Calculated properties

At the PET-MAD, harmonic, on a structure that the potential relaxed and DFT didn't level, Sn2NbSiS6 [P1] shows a lowest optical phonon at Γ (negative if imaginary) by a learned potential of 13 cm⁻¹, a highest phonon at Γ without the LO shift by a learned potential of 538 cm⁻¹, a lowest phonon among the waves that double the cell (negative if imaginary) by a learned potential of 6 cm⁻¹, a most imaginary phonon (negative, or 0 if there is none) by a learned potential of 0 cm⁻¹, a top of the phonon spectrum by a learned potential of 561 cm⁻¹ and a mean phonon frequency by a learned potential of 214 cm⁻¹.
At the PET-MAD, harmonic, on a structure that the potential relaxed and DFT didn't level, Hf2SnO6 [P21/c] shows a lowest optical phonon at Γ (negative if imaginary) by a learned potential of 31 cm⁻¹, a highest phonon at Γ without the LO shift by a learned potential of 786 cm⁻¹, a lowest phonon among the waves that double the cell (negative if imaginary) by a learned potential of 15 cm⁻¹, a most imaginary phonon (negative, or 0 if there is none) by a learned potential of 0 cm⁻¹, a top of the phonon spectrum by a learned potential of 790 cm⁻¹ and a mean phonon frequency by a learned potential of 371 cm⁻¹.
According to PET-MAD, harmonic, on a structure that the potential relaxed and DFT didn't, BaMgMoO5 [P-1] has a lowest optical phonon at Γ (negative if imaginary) by a learned potential of 19 cm⁻¹, a highest phonon at Γ without the LO shift by a learned potential of 894 cm⁻¹, a lowest phonon among the waves that double the cell (negative if imaginary) by a learned potential of 8 cm⁻¹, a most imaginary phonon (negative, or 0 if there is none) by a learned potential of 0 cm⁻¹, a top of the phonon spectrum by a learned potential of 896 cm⁻¹ and a mean phonon frequency by a learned potential of 346 cm⁻¹.
At the PET-MAD, harmonic, on a structure that the potential relaxed and DFT didn't level, MoGa2Si [C2/c] shows a lowest optical phonon at Γ (negative if imaginary) by a learned potential of 26 cm⁻¹, a highest phonon at Γ without the LO shift by a learned potential of 471 cm⁻¹, a lowest phonon among the waves that double the cell (negative if imaginary) by a learned potential of 14 cm⁻¹, a most imaginary phonon (negative, or 0 if there is none) by a learned potential of 0 cm⁻¹, a top of the phonon spectrum by a learned potential of 471 cm⁻¹ and a mean phonon frequency by a learned potential of 202 cm⁻¹.
According to PET-MAD, harmonic, on a structure that the potential relaxed and DFT didn't, LaNbF7 [P21/c] has a lowest optical phonon at Γ (negative if imaginary) by a learned potential of 48 cm⁻¹, a highest phonon at Γ without the LO shift by a learned potential of 592 cm⁻¹, a lowest phonon among the waves that double the cell (negative if imaginary) by a learned potential of 30 cm⁻¹, a most imaginary phonon (negative, or 0 if there is none) by a learned potential of 0 cm⁻¹, a top of the phonon spectrum by a learned potential of 592 cm⁻¹ and a mean phonon frequency by a learned potential of 272 cm⁻¹.
At the PET-MAD, harmonic, on a structure that the potential relaxed and DFT didn't level, ScMg2Si2 [P21/c] shows a lowest optical phonon at Γ (negative if imaginary) by a learned potential of 19 cm⁻¹, a highest phonon at Γ without the LO shift by a learned potential of 389 cm⁻¹, a lowest phonon among the waves that double the cell (negative if imaginary) by a learned potential of 12 cm⁻¹, a most imaginary phonon (negative, or 0 if there is none) by a learned potential of 0 cm⁻¹, a top of the phonon spectrum by a learned potential of 399 cm⁻¹ and a mean phonon frequency by a learned potential of 240 cm⁻¹.
At the PET-MAD, harmonic, on a structure that the potential relaxed and DFT didn't level, NbWS5 [Pm] shows a lowest optical phonon at Γ (negative if imaginary) by a learned potential of 8 cm⁻¹, a highest phonon at Γ without the LO shift by a learned potential of 555 cm⁻¹, a lowest phonon among the waves that double the cell (negative if imaginary) by a learned potential of 5 cm⁻¹, a most imaginary phonon (negative, or 0 if there is none) by a learned potential of 0 cm⁻¹, a top of the phonon spectrum by a learned potential of 555 cm⁻¹ and a mean phonon frequency by a learned potential of 256 cm⁻¹.
At the PET-MAD, harmonic, on a structure that the potential relaxed and DFT didn't level, RhGa3P2 [Cm] shows a lowest optical phonon at Γ (negative if imaginary) by a learned potential of 13 cm⁻¹, a highest phonon at Γ without the LO shift by a learned potential of 407 cm⁻¹, a lowest phonon among the waves that double the cell (negative if imaginary) by a learned potential of 6 cm⁻¹, a most imaginary phonon (negative, or 0 if there is none) by a learned potential of 0 cm⁻¹, a top of the phonon spectrum by a learned potential of 407 cm⁻¹ and a mean phonon frequency by a learned potential of 212 cm⁻¹.
According to PET-MAD, harmonic, on a structure that the potential relaxed and DFT didn't, LaTa2NbN6 [Cm] has a lowest optical phonon at Γ (negative if imaginary) by a learned potential of 33 cm⁻¹, a highest phonon at Γ without the LO shift by a learned potential of 881 cm⁻¹, a lowest phonon among the waves that double the cell (negative if imaginary) by a learned potential of 21 cm⁻¹, a most imaginary phonon (negative, or 0 if there is none) by a learned potential of 0 cm⁻¹, a top of the phonon spectrum by a learned potential of 923 cm⁻¹ and a mean phonon frequency by a learned potential of 355 cm⁻¹.
According to PET-MAD, harmonic, on a structure that the potential relaxed and DFT didn't, Sr3BiO5 [P1] has a lowest optical phonon at Γ (negative if imaginary) by a learned potential of 49 cm⁻¹, a highest phonon at Γ without the LO shift by a learned potential of 645 cm⁻¹, a lowest phonon among the waves that double the cell (negative if imaginary) by a learned potential of 33 cm⁻¹, a most imaginary phonon (negative, or 0 if there is none) by a learned potential of 0 cm⁻¹, a top of the phonon spectrum by a learned potential of 652 cm⁻¹ and a mean phonon frequency by a learned potential of 255 cm⁻¹.
According to PET-MAD, harmonic, on a structure that the potential relaxed and DFT didn't, La2Zn2S5 [Pnma] has a lowest optical phonon at Γ (negative if imaginary) by a learned potential of 37 cm⁻¹, a highest phonon at Γ without the LO shift by a learned potential of 366 cm⁻¹, a lowest phonon among the waves that double the cell (negative if imaginary) by a learned potential of 21 cm⁻¹, a most imaginary phonon (negative, or 0 if there is none) by a learned potential of 0 cm⁻¹, a top of the phonon spectrum by a learned potential of 367 cm⁻¹ and a mean phonon frequency by a learned potential of 179 cm⁻¹.
According to PET-MAD, harmonic, on a structure that the potential relaxed and DFT didn't, Si3BP5 [Cm] has a lowest optical phonon at Γ (negative if imaginary) by a learned potential of 11 cm⁻¹, a highest phonon at Γ without the LO shift by a learned potential of 766 cm⁻¹, a lowest phonon among the waves that double the cell (negative if imaginary) by a learned potential of -17 cm⁻¹, a most imaginary phonon (negative, or 0 if there is none) by a learned potential of -17 cm⁻¹ and a top of the phonon spectrum by a learned potential of 766 cm⁻¹.
According to PET-MAD, harmonic, on a structure that the potential relaxed and DFT didn't, ScAg3GaBi3 [P3m1] has a lowest optical phonon at Γ (negative if imaginary) by a learned potential of -8 cm⁻¹, a highest phonon at Γ without the LO shift by a learned potential of 247 cm⁻¹, a lowest phonon among the waves that double the cell (negative if imaginary) by a learned potential of -30 cm⁻¹, a most imaginary phonon (negative, or 0 if there is none) by a learned potential of -30 cm⁻¹ and a top of the phonon spectrum by a learned potential of 247 cm⁻¹.
At the PET-MAD, harmonic, on a structure that the potential relaxed and DFT didn't level, KAlBi [C2/m] shows a lowest optical phonon at Γ (negative if imaginary) by a learned potential of 57 cm⁻¹, a highest phonon at Γ without the LO shift by a learned potential of 321 cm⁻¹, a lowest phonon among the waves that double the cell (negative if imaginary) by a learned potential of 15 cm⁻¹, a most imaginary phonon (negative, or 0 if there is none) by a learned potential of 0 cm⁻¹, a top of the phonon spectrum by a learned potential of 326 cm⁻¹ and a mean phonon frequency by a learned potential of 133 cm⁻¹.
At the PET-MAD, harmonic, on a structure that the potential relaxed and DFT didn't level, SrZn2AsP [Pnma] shows a lowest optical phonon at Γ (negative if imaginary) by a learned potential of 54 cm⁻¹, a highest phonon at Γ without the LO shift by a learned potential of 338 cm⁻¹, a lowest phonon among the waves that double the cell (negative if imaginary) by a learned potential of 33 cm⁻¹, a most imaginary phonon (negative, or 0 if there is none) by a learned potential of 0 cm⁻¹, a top of the phonon spectrum by a learned potential of 340 cm⁻¹ and a mean phonon frequency by a learned potential of 155 cm⁻¹.
At the PET-OMat, harmonic, on a structure that the potential relaxed and DFT didn't level, KCu2Cl4F [P-1] shows a lowest optical phonon at Γ (negative if imaginary) by a learned potential of 32 cm⁻¹, a highest phonon at Γ without the LO shift by a learned potential of 449 cm⁻¹, a lowest phonon among the waves that double the cell (negative if imaginary) by a learned potential of 13 cm⁻¹, a most imaginary phonon (negative, or 0 if there is none) by a learned potential of 0 cm⁻¹, a top of the phonon spectrum by a learned potential of 449 cm⁻¹ and a mean phonon frequency by a learned potential of 161 cm⁻¹.